DFT results

- tetragonal ordered Sr0.2Ca0.8Ag (P4/mmm, tetragonal): PBEsol compression modulus 40 GPa
- orthorhombic CaLaAlSn (Amm2, orthorhombic): PET-MAD-S 1.6 (machine-learned potential) compression modulus 49 GPa
- NbF4 (I4/mmm): rVV10 compression modulus 49 GPa
- orthorhombic ordered Hg0.25Zn0.75S0.5Se0.5 (Pmm2, orthorhombic): Stillinger-Weber (force field) compression modulus 70 GPa
- orthorhombic Cu2SiS2Te (Imm2, orthorhombic), on the lattice of Cu2GeS2Te: PBEsol compression modulus 66 GPa